Simulation summary

- tetragonal FeTe (#129), ultrathin sheet, 3 monolayers: PBE+D3(BJ) total magnetic moment per atom 1.01 μB per atom
- (11-20) intermetallic FeCo2 surface (#187), 4.9 Å slab: DFT-PBEsol total magnetic moment per atom 2.07 μB per atom
- L12 Fe3Ni (#221): DFT-PBEsol total magnetic moment per atom 1.45 μB per atom
- intermetallic TiCoCu2 (#47): DFT-PBE total magnetic moment per atom 0.11 μB per atom